Simulation summary

formula & space group & lab value & theory & remark & result \\
\hline
gadolinium gold fluoride (GdAuF₆) & R-3, rhombohedral & - & PBEsol & doubtful & D_calc 5.360 g cm⁻³; cell length a 5.806 angstrom; lattice constant c 14.90 angstrom; average Gd-site bond length (6 nearest neighbors) 2.199 angstrom \\
PbSi6C2Ge5 & R3m & - & r2SCAN & - & D_calc 4.686 g cm⁻³; avg. NN distance r_NN 2.210 angstrom; cell length a 3.793 angstrom; lattice constant c 65.09 angstrom; average Pb-site bond length (3 nearest neighbors) 2.339 angstrom \\
pyrite-type plumbic oxide & - & PbO2 (plattnerite, P42/mnm): density 9.375 g/cm³ (given as specific gravity) & PBEsol & - & D_calc 10.22 g cm⁻³; avg. NN distance r_NN 2.195 angstrom; cell length a 5.376 angstrom; shortest Pb–X distance (X any atom) 2.195 angstrom \\
sodium tantalum bismuth oxide (Na₂TaBiO₆) & R3, rhombohedral & - & HSE06 & - & D_calc 7.176 g cm⁻³; avg. NN distance r_NN 2.057 angstrom; cell length a 5.562 angstrom; lattice constant c 13.78 angstrom; average Na-site bond length (3 nearest neighbors) 2.343 angstrom \\
intermetallic HfRhPdAg & Pmmm, orthorhombic & - & r2SCAN & - & D_calc 12.83 g cm⁻³; avg. NN distance r_NN 2.743 angstrom; cell length a 3.707 angstrom; cell parameter along the b axis 4.044 angstrom; lattice constant c 4.281 angstrom; average Hf-site bond length (12 nearest neighbors) 2.840 angstrom \\
Sr₂Sn₂AsP & Pm, monoclinic & - & PBEsol & - & D_calc 5.231 g cm⁻³; avg. NN distance r_NN 2.872 angstrom; avg. distance from As to its 2 NNs 2.434 angstrom; avg. distance from P to its 2 NNs 2.434 angstrom \\
intermetallic CuRh₂Al & Fm-3m, cubic & - & r2SCAN & - & D_calc 9.493 g cm⁻³; avg. NN distance r_NN 2.563 angstrom; cell length a 5.919 angstrom; average Cu-site bond length (8 nearest neighbors) 2.563 angstrom \\
Hg₅S₄Se & Cm, monoclinic & - & r2SCAN & - & D_calc 7.526 g cm⁻³; avg. NN distance r_NN 2.574 angstrom; cell length a 14.03 angstrom; cell parameter along the b axis 4.227 angstrom; lattice constant c 10.36 angstrom; conventional unit-cell parameter β 119.6 deg \\